Calculated properties

PBEsol on HSE06 geometries predicts that Sc on Zr's site next to Sc on Zr's site in monoclinic ZrO2 (P21/c) (charge -1, spin 1/2, about C1 symmetry, nucleus: O with 2 Zr at 2.02 to 2.05 Å and 1 Sc at 2.15 Å, 2.76 Å from the atom with the most spin) (remark: this charge is never the stable one) has a ¹⁷O isotropic hyperfine coupling constant of -2.64 MHz, a ¹⁷O anisotropic HFCC A_aniso (A∥ = A_iso + 2A_aniso) of -7.90 MHz, an oxygen-17 quadrupole coupling constant (QCC) of 0.96 MHz and an atomic spin population (Voronoi partitioning) of 0.050 electrons. RPBE on r2SCAN geometries predicts that an Be atom occupying an Ru site in amorphous Ru37Ta37N26 (site average) (remark: not checked against measurements; a learned potential made the glass; only 2 sites gave a value) has an E_sub with μ_Be and μ_Ru set to the bulk elements of 0.20 eV.